Computed values

According to HSE06 hybrid DFT, Ga at the Si position (GaSi) in Ge₃Si₃Ti₁₀ [P-62m, #189] (on 1 of 6 sublattice sites) has a density of states within about 0.4 eV of the Fermi energy of 0.422 states/eV per atom.
According to r2SCAN meta-GGA, Hf₂PtSi₂ [P4/mbm, #127] has a density of states within about 0.4 eV of the Fermi energy of 0.345 states/eV per atom.
According to rVV10, a neutral H interstitial in V3C2 [R-3c] (40-atom cell) has a density of states within about 0.4 eV of the Fermi energy of 0.572 states/eV per atom.
According to r2SCAN+D3(BJ), the neutral Se self-interstitial (Seᵢ) in SeSi₃Te₃Y₈ [R-3m, #166] (30-atom host supercell) has a density of states within about 0.4 eV of the Fermi energy of 0.307 states/eV per atom.
At the r2SCAN meta-GGA level, Cd at the Fe position (CdFe) in hexagonal Fe₃Sn (on 1 of 18 sublattice sites) shows a density of states within about 0.4 eV of the Fermi energy of 0.537 states/eV per atom, a DOS spin polarization near EF of -35.42 %, a total spin magnetic moment of the cell of 45.85 Bohr magnetons and a max. atomic spin moment ms of 2.850 Bohr magnetons.
At the HSE06 hybrid DFT level, ScSe₇Y₄ [Cm, #8] shows a density of states within about 0.4 eV of the Fermi energy of 0.143 states/eV per atom.
At the HSE12s level, In at the Sn position (InSn) (next to 6 S) in S₂SnTe₂Zr [P3m1, #156] (on 1 of 8 sublattice sites) shows a density of states within about 0.4 eV of the Fermi energy of 0.189 states/eV per atom.
According to HSEsol, Ti substituting for Zr in ZrNi3Ge2 [P63/mmc] (1 in 6) has a density of states within about 0.4 eV of the Fermi energy of 0.451 states/eV per atom.
According to r2SCAN meta-GGA, Ce at the Ta position (CeTa) in PdTa [P4/nmm, #129] (on 1 of 16 sublattice sites) has a density of states within about 0.4 eV of the Fermi energy of 0.603 states/eV per atom.
According to DFT (PBEsol), a neutral Mo vacancy defect (VMo) (site 5 of 5) in Mo₁₁W [Immm, #71] (24-atom host supercell) has a density of states within about 0.4 eV of the Fermi energy of 0.680 states/eV per atom.
According to r2SCAN meta-GGA, Al₈Fe₄Zr [I4/mmm, #139] has a density of states within about 0.4 eV of the Fermi energy of 0.443 states/eV per atom, a DOS spin polarization near EF of -23.71 % and a max. atomic spin moment ms of 1.910 Bohr magnetons.
At the DFT (PBEsol) level, Fe at the Ni position (FeNi) (next to 3 Al, 1 Cu, 4 Hf and 3 Ni) in Al₂CuHf₂Ni₃ [P3m1, #156] (Fe doping level: 16.7%) shows a density of states within about 0.4 eV of the Fermi energy of 0.622 states/eV per atom.